Calculated properties

| crystal | symmetry | case | theory | remark | result | observed |
|---|---|---|---|---|---|---|
| alpha-stannous oxide | - | ultrathin sheet, 1L nanosheet | optB88-vdW | - | electron affinity χ 2.23 eV | SnO (P4/nmm): electron affinity 3.8 eV (printed film about 4 nm thick, UPS) |
| InAl2P3 | P3m1 | (11-20) surface, 4.0 Å film | PBE | - | surface formation energy 0.59 J/m² | - |
| In2AlP2As(11-20) surface | P3m1 | 6.2-Å-thick slab | PW91 | doubtful: it includes the strain energy of another functional's geometry | surface formation energy 0.70 J/m² | - |
| In2Al5P6As | Cm | - | PBE0@PBE | - | calculated largest energy gap near the Fermi level 2.554 eV; calculated E_LUMO − E_HOMO 2.554 eV | - |
| In4GaSbAs4 | Imm2 | - | LDA | - | enthalpy of mixing ΔH_mix from the Imm2 end members In4GaSb5 and In4GaAs5 1.920 meV per atom | - |
| Cs3OCl(010) surface | Pnma | 6.7-Å-thick slab | PBE | - | valence band maximum below the vacuum level 2.09 eV | - |
| aluminium hydride(010) surface | Pnnm | 7.3-Å-thick slab | PBE | doubtful: it includes the strain energy of another functional's geometry | surface formation energy 0.25 J/m² | - |
| ZrTaC2(110) surface | P4/mmm | 4.6-Å-thick slab | PW91 | - | vacuum work function 3.11 eV | - |
| In5P3As2 | Cm | - | PBE+D3(BJ) | doubtful: it includes the strain energy of another functional's geometry | formation enthalpy -0.19 eV per atom | - |
| Zn2STe(11-20) surface | R3m | 6.1-Å-thick slab | PBEsol | - | electron affinity χ 3.80 eV | - |
| phenacite-type germanium(IV) nitride(0001) surface | - | 6.2-Å-thick slab | PBE0@PBE | - | calculated lowest direct bandgap 3.146 eV | - |
| HfTiB2(100) surface | Pmn2_1 | 9.4-Å-thick slab | PBE | - | vacuum work function 3.75 eV | - |
| HfZr3O8 | I-42m | F substituting for O (next to 1 Hf and 1 Zr), 1 in 16 | PBE | - | ΔE_sub 0.80 eV | - |
| ScTiH4 | R-3m | Va_Ti^× defect, 24-atom cell, μi = μi(pure element) | MACE-MPA-0 (machine-learned potential) | - | formation energy 2.57 eV | - |
| cubic LaAlO3 | Pm-3m | - | PBE0+D3(BJ) | - | calculated bandgap energy 5.56 eV | LaAlO3 (phase not stated): band gap 5.8 eV |
| SnSi3(100) surface | P2/m | 5.7 Å thick hydrogen-passivated film | PBEsol | - | valence band maximum below the vacuum level 4.86 eV | - |
| InAlS3 | R3c | - | PET-MAD-S 1.6 (machine-learned potential) | - | stiffness matrix element C44 35.20 GPa; maximum zone-centre vibrational frequency of the computational cell 374.3 cm⁻¹; νH 0.295; longitudinal sound velocity vl (polycrystalline) 5.971 km s⁻¹; polycrystalline shear wave velocity 3.217 km s⁻¹; Debye temperature (elastic) 397.1 K | - |
| Ag10SbPS8 | Cm | - | HSE06+D3(BJ)-ATM | doubtful: it includes the strain energy of another functional's geometry | enthalpy of mixing ΔH_mix from the Cmc21 end members Ag5SbS4 and Ag5PS4 2.766 meV per atom | - |
| CuSn4 | Ccce | (110) surface, 8.5 Å film | PBE | - | average nearest-neighbor distance 2.704 Å; distance between the top and bottom atomic planes of the slab 7.214 Å; shortest interatomic distance 2.673 Å | - |
| TiSiC2 | P3m1 | Nb substituting for Ti (site 3 of 3), 1 in 9 | LDA | doubtful: the moment doesn't fit the electron count, so bands are partly filled on this k-mesh | calculated largest energy gap near the Fermi level 0.602 eV; calculated E_LUMO − E_HOMO 0.000 eV | - |
| CoCu | P-3m1 | - | MACE-MPA-0 (machine-learned potential) | - | bulk modulus B 159 GPa | - |
| Li | Im-3m | (110) surface, 12.1 Å film | PBEsol | - | vacuum work function 3.27 eV | Li (bcc, Im-3m): work function 2.9 eV (polycrystal, field emission) |
| TaSnS2 | P6_3/mmc | Se_S defect, substitution level 1/16 | r²SCAN+SOC | doubtful | DOS near EF (about ±0.4 eV) 0.246 states/eV per atom | - |
| Zr3Ni3Sb4 | I-43d | Ni_Zr^× defect, 40-atom host supercell | PBEsol | doubtful: the moment doesn't fit the electron count, so bands are partly filled on this k-mesh | total magnetic moment per cell 0.609 μB; max. atomic spin moment ms 0.193 μB | - |